Calculated properties

orthorhombic Cu₂GeSe₃(100) surface, t_film = 8.0 Å by DFT (PBEsol) (remark: doubtful) => density of electronic states g(E) within roughly 0.2 eV on either side of the Fermi level 0.162 states/eV per atom
AuPtTi₂ in P4/mmm, tetragonal by DFT (PBEsol) => density of electronic states g(E) within roughly 0.2 eV on either side of the Fermi level 1.207 states/eV per atom
B31 NiSi(100) surface, t_film = 10.3 Å by r2SCAN meta-GGA => density of electronic states g(E) within roughly 0.2 eV on either side of the Fermi level 0.383 states/eV per atom
CoMn₂(001) surface in Fmmm, orthorhombic, t_film = 12.0 Å by DFT (PBEsol) => density of electronic states g(E) within roughly 0.2 eV on either side of the Fermi level 1.873 states/eV per atom, DOS spin polarization near E_F 20.21 %, highest spin moment of any atom 1.950 μ_B
Ge₂NbTi(010) surface in Cmmm, orthorhombic, t_film = 7.0 Å by DFT (PBE) => density of electronic states g(E) within roughly 0.2 eV on either side of the Fermi level 0.763 states/eV per atom
tetragonal PSn by DFT-LDA => density of electronic states g(E) within roughly 0.2 eV on either side of the Fermi level 0.252 states/eV per atom, mean Fermi speed 13.50 10⁵ m/s
GaInSe₃ in R3c, rhombohedral by DFT (PBE) (remark: doubtful) => density of electronic states g(E) within roughly 0.2 eV on either side of the Fermi level 0.032 states/eV per atom
YCI in C2/m, sheet, 1 layer by DFT-LDA => density of electronic states g(E) within roughly 0.2 eV on either side of the Fermi level 0.255 states/eV per atom